adsorbed TaF5 on a fluorinated α-Al2O3 (0001) surface carrying 15.3 bridging F atoms per nm², undissociated, 0.73 molecules/nm² | r²SCAN+rVV10 | length of the shortest adsorbate-to-surface Ta-F bond 2.80 Å | largest Ta-F bond length change upon adsorption 0.026 Å